DFT results

Formula, Symmetry, Theory, Result
SrAu4Zn2, I4/mmm, r2SCAN+rVV10, solar-weighted absorptance of a planar surface 33 %; quasi-static Q_LSPR (−ε1/ε2) at 633 nm 0.45; reflectance at 633 nm 68 %; visible light transmittance of a film 10 nm thick 21 %; reflectivity difference ΔR between polarisations at λ = 633 nm 5 points
Ca4Ga3Si5, "Pmm2, #25", r2SCAN meta-GGA, solar-weighted absorptance of a planar surface 50 %; quasi-static Q_LSPR (−ε1/ε2) at 555 nm 0.00; reflectance at 555 nm 31 %; visible light transmittance of a film 10 nm thick 50 %; reflectivity difference ΔR between polarisations at λ = 555 nm 12 points; ratio of the second-largest to the largest principal plasma energy 0.75
LiTiPd2, "Fm-3m, #225", r2SCAN meta-GGA, solar-weighted absorptance of a planar surface 41 %; quasi-static Q_LSPR (−ε1/ε2) at 350 nm 0.00; reflectance at 350 nm 42 %; visible light transmittance of a film 10 nm thick 23 %; reflectivity difference ΔR between polarisations at λ = 350 nm 0 points; ratio of the second-largest to the largest principal plasma energy 1
ThNiSi2, "Cmcm, #63", r2SCAN meta-GGA, solar-weighted absorptance of a planar surface 43 %; quasi-static Q_LSPR (−ε1/ε2) at 633 nm 0.01; reflectance at 633 nm 55 %
LiTlC4, "Immm, #71", r2SCAN+rVV10, solar-weighted absorptance of a planar surface 38 %; quasi-static Q_LSPR (−ε1/ε2) at 633 nm 3.61; reflectance at 633 nm 64 %; reflectivity difference ΔR between polarisations at λ = 633 nm 80 points
ordered Mg0.8Zn0.2PtGe, "I-4m2, #119", r2SCAN meta-GGA, solar-weighted absorptance of a planar surface 25 %; quasi-static Q_LSPR (−ε1/ε2) at 633 nm 2.52; reflectance at 633 nm 83 %; visible light transmittance of a film 10 nm thick 57 %; reflectivity difference ΔR between polarisations at λ = 633 nm 1 points; ratio of the second-largest to the largest principal plasma energy 1
ordered Sr0.5Ca0.5Al2, "F-43m, #216", r2SCAN meta-GGA, solar-weighted absorptance of a planar surface 34 %; quasi-static Q_LSPR (−ε1/ε2) at 633 nm 0.43; reflectance at 633 nm 59 %; visible light transmittance of a film 10 nm thick 29 %; reflectivity difference ΔR between polarisations at λ = 633 nm 0 points; ratio of the second-largest to the largest principal plasma energy 1
CaPd2P2, I4/mmm, r2SCAN+rVV10, solar-weighted absorptance of a planar surface 51 %; quasi-static Q_LSPR (−ε1/ε2) at 633 nm 0.00; reflectance at 633 nm 41 %
Rh2Th3B2N3, "I4/mmm, #139", r2SCAN meta-GGA, solar-weighted absorptance of a planar surface 50 %; quasi-static Q_LSPR (−ε1/ε2) at 532 nm 0.00; reflectance at 532 nm 36 %; visible light transmittance of a film 10 nm thick 42 %; reflectivity difference ΔR between polarisations at λ = 532 nm 6 points; ratio of the second-largest to the largest principal plasma energy 1
BaMg2Pb2, P4/nmm, r2SCAN meta-GGA, solar-weighted absorptance of a planar surface 46 %; quasi-static Q_LSPR (−ε1/ε2) at 532 nm 0.00; reflectance at 532 nm 54 %; visible light transmittance of a film 10 nm thick 19 %
Lu2Ni12P7, "P-6, #174", r2SCAN meta-GGA, solar-weighted absorptance of a planar surface 46 %; quasi-static Q_LSPR (−ε1/ε2) at 633 nm 0.01; reflectance at 633 nm 49 %; reflectivity difference ΔR between polarisations at λ = 633 nm 10 points; ratio of the second-largest to the largest principal plasma energy 0.42; visible light transmittance of a film 10 nm thick 33 %
LiAu2Ga, Fm-3m, r2SCAN meta-GGA, solar-weighted absorptance of a planar surface 21 %; quasi-static Q_LSPR (−ε1/ε2) at 633 nm 1.55; reflectance at 633 nm 77 %; visible light transmittance of a film 10 nm thick 36 %; reflectivity difference ΔR between polarisations at λ = 633 nm 0 points; ratio of the second-largest to the largest principal plasma energy 1